According to DFT (r2SCAN), orthorhombic intermetallic Mg5TiIn2 [Amm2] has a plasma frequency ω_p of 2.88 eV, a r.m.s. Fermi speed of 4.33 ×10⁵ m/s, a ρ_0λ product of 27.8 ×10⁻¹⁶ Ω m², a lowest free-carrier plasma energy of 2.71 eV, a maximum plasma energy ħω_p of 3.05 eV and a product of bulk resistivity and mean free path (ρ_0λ) along the optimal axis of 24.7 ×10⁻¹⁶ Ω m².

According to DFT (r2SCAN), tetragonal Mg2Pt8As (magnesium platinum arsenide) [P4/mmm] has a density of states at the Fermi level with spin-orbit coupling of 0.75 per eV per atom.